Calculations on Zr5CN4 (R-3m, no. 166) with DFT-LDA yield a bulk modulus of 275 GPa. Calculations on PtCu2Au5 (P4/mmm) with DFT (r2SCAN) yield a volume of 16 Å³ per atom. With HSE06+D3, we obtain for W4(AsN2)(N3)23 (P1, no. 1) a volume of 15 Å³ per atom. With DFT (r2SCAN), we obtain for Li2MgSiS4 (Pmn21) a bulk modulus of 45 GPa. Calculations on RbCu2TaTe2Se2 (Ama2, no. 40) with hybrid DFT (HSE06) yield a theoretical band gap of 2.0 eV. Calculations on AcAl4 (I4/mmm, no. 139) with DFT (PBEsol) yield a volume of 22 Å³ per atom. With DFT (r2SCAN), we obtain for RhCuBe2 (P4/mmm, no. 123) a magnetic moment of 0.0 μB per atom. Calculations on CaMn2P2 (P-3m1, no. 164) with r2SCAN, quasi-harmonic to first order yield a thermal expansion along c at 300 K by r2SCAN of 14.3 10⁻⁶/K. Calculations on a (100)-oriented surface of Ba3Ta4O12 (Im-3m, no. 229) with DFT (r2SCAN) yield a surface energy of 1.1 J/m². Calculations on the (001) surface of NiFe8Te8 (Cmm2) (slab: large) with learned potential, on a structure that it relaxed and DFT didn't yield an adsorption energy of H by a learned potential, on a structure that it relaxed and DFT didn't of 0.34 eV, an adsorption energy of CO by a learned potential, on a structure that it relaxed and DFT didn't of -0.70 eV and an adsorption energy of H less that of CO by a learned potential, on a structure that it relaxed and DFT didn't of 1.04 eV. Calculations on Ca2Hf3O8 (C2/m, no. 12) with DFT (r2SCAN) yield a bulk modulus of 126 GPa. Calculations on a (111)-oriented surface of NiPd3Si4 (Pm, no. 6) (spin polarization neglected) with DFT (r2SCAN) yield a surface energy of 1.4 J/m². Calculations on BaO (P63/mmc, no. 194) with DFT (r2SCAN) yield an elongation of the equilibrium shape of 1, a flatness of the equilibrium shape of 1.21, a share of the equilibrium shape on its main form of face of 40 %, a mean surface energy of the equilibrium shape of 0.40 J/m², a formation energy of a 5 nm particle of -2.629 eV per atom and a sphericity of the equilibrium shape of 0.85. Calculations on Pt4Cu3Au12 (P63/m, no. 176) with DFT (r2SCAN) yield a shear modulus of 27 GPa and a Young's modulus of 78 GPa. With DFT (r2SCAN), we obtain for Y7As3Se6 (R-3, no. 148) a volume of 27 Å³ per atom. With r2SCAN+rVV10, we obtain for Hf4Ge6SbTe (Amm2, no. 38) a shear modulus of 72 GPa and a Young's modulus of 179 GPa. With DFT (r2SCAN), we obtain for a (100)-oriented surface of Bi5Se8 (F-43m, no. 216) an adsorption energy of whole H2O in r2SCAN of -0.35 eV. Calculations on TiWFe4Al2 (R3m) with DFT (r2SCAN) yield a magnetic moment of 0.0 μB per atom. With DFT (r2SCAN), we obtain for Zr4Ni2O (Fd-3m, no. 227) (remark: the magnetic order is undecided) a magnetic moment of 0.1 μB per atom. With HSE06+D3, we obtain for BSBr (Pca21, no. 29) a magnetic moment of 0.0 μB per atom. With DFT (r2SCAN), we obtain for NbRh (Pmma) a magnetic moment of 0.0 μB per atom. Calculations on NaHf2N3 (P63/mmc, no. 194) with hybrid DFT (HSE06) yield a theoretical band gap of 2.9 eV. With DFT (r2SCAN), we obtain for Na3NbO4 (P1) (no spin) a density of 3.80 g/cm³ and a cohesive energy of 5.03 eV/atom. Experiment gives Na3NbO4 (cubic) a density of 3.83 g/cm³. Calculations on Ru3B2 (P63/mmc) with DFT (r2SCAN) yield a density of 9.99 g/cm³, an energy above competing phases of 37 meV/atom, a cohesive energy of 6.50 eV/atom and a states at Fermi level of 0.45 per eV per atom.